{"formula": "aluminium nitride", "case": "aluminum-site palladium, charge 0, spin 3/2, about C3v symmetry, nucleus: N with 4 Al at 1.88 to 1.90 Å, 4.8 Å from the atom with the most spin, mean of 6 alike", "xc": "PBEsol on HSE06 geometries", "¹⁴N Fermi contact hyperfine constant [MHz]": 0.72, "axial part b of the ¹⁴N hyperfine interaction (A∥ = a_iso + 2b) [MHz]": 0.38, "¹⁴N nuclear quadrupole coupling constant [MHz]": -0.10, "atomic spin population (Voronoi partitioning) [electrons]": 0.019}
{"formula": "reaction Si3H8* → SiH3SiH2* + SiH3* on Ru/Si-terminated CsCl-type RuSi(110) precovered with 6.2 CO per nm²", "case": "A = 0.97 nm²", "xc": "harmonic transition-state theory on r2SCAN+rVV10//rev-vdW-DF2", "remark": "the same calculation in rev-vdW-DF2 missed its lab check on clean surfaces' barriers; it may split as it lands; the barrier may be too high, as the path starts above the reactants' lowest state; the saddle has no imaginary mode on a rigid slab; the surface itself rearranges", "log10(kf/s⁻¹) at 200 °C": 0.9, "log10(kf/s⁻¹) at 300 °C": 2.8, "log10(kf/s⁻¹) at 400 °C": 4.2}
{"formula": "α-cristobalite SiO2(101) with 4.9 single silanols per nm²", "case": "etch step (*O)3SiF + H2O(g) → (*O)2SiF(OH) + *OH (H2O breaking the Si-O back bond; biaxially strained by +2%), 1.70 nm² cell", "xc": "r2SCAN+rVV10", "outward supercell dipole with surface-bound products minus that of the starting surface [e Å]": 0.20}
{"formula": "Si• dangling bond, back-bonded to C, C and O, near the SiO2/3C-SiC(001) interface", "case": "0.8 Å into the 3C-SiC from interface 1, total charge 0, reaction: Si• + H2O → Si-OH + H", "xc": "r2SCAN + transition-state theory with a kT/h prefactor", "remark": "one path at one site in one model; the bonds that change differ from those named; a higher saddle may be missing; more than one step, with one saddle converged; not checked against measurements", "log10 of the ZPE-corrected forward rate constant in s⁻¹ at 125 °C": -13.8, "log10 of the ZPE-corrected forward rate constant in s⁻¹ at 400 °C": -2.7}
{"formula": "single Mg adatom on 1L-MoTe2", "xc": "GGA-PBEsol", "remark": "the same calculation in r2SCAN+rVV10 missed its lab check on metal adatoms", "E_ads (vs. isolated atom, negative = bound) [eV]": -0.389}
{"formula": "Si2Cl6* → 2 SiCl3* on Si-terminated NiSi2(111) with 5.2 CO/nm² preadsorbed", "case": "A = 1.15 nm²", "xc": "rev-vdW-DF2", "remark": "this method missed its lab check on clean surfaces' barriers; only an estimate, as no saddle converged; the clean surface's value is doubtful; it binds differently on the clean surface", "ETS(covered) − ETS(clean), both relative to the gas phase [eV]": -0.05}
{"formula": "ordered Hf0.5Zr0.5O2", "sg": "Pc, no. 7", "case": "lanthanum–vacancy complex (La_Hf–Va_O), polar orthorhombic phase, Hf and Zr in alternate (001) planes, charge +2, spin 1/2, on the O site with 2 Hf and 1 Zr at a mean 2.11 Å, about C1 symmetry, nucleus: Zr with 7 O at 2.05 to 2.23 Å, 3.16 Å from the atom with the most spin", "xc": "DD-PBE0 on HSE06 geometries", "remark": "the defect's images may have set the spin's place; the isotropic part is numerically unsure by about 3 MHz; the isotropic part lacks core polarization", "isotropic component of the ⁹¹Zr hyperfine tensor [MHz]": 3.37}
{"formula": "Cu substituting for Al at the coincidence interface of NiAl(110) with Ta-terminated WC-type TaN(0001)", "case": "solute on an Al site 3.2 Å from the interface, one per 1.51 nm², 13:20 cell match, 16.1° rotation, TaN strain 1.5% and -0.6%", "xc": "r²SCAN", "remark": "not checked against measurements; an idealized interface, with no sites tried inside the TaN", "ΔE_seg from a substitutional site in bulk NiAl (negative = attractive) [eV]": -0.21}